V2Mo2O11 [R-3m] / HSE06 hybrid DFT / calculated minimum direct band gap 1.76 eV
Ba3OTe2 [P4/nmm] / r2SCAN meta-GGA / B0 26 GPa